HSE06 run on C3Lu2N6 [C2/m, monoclinic] finished: calculated E_gap = 3.6 eV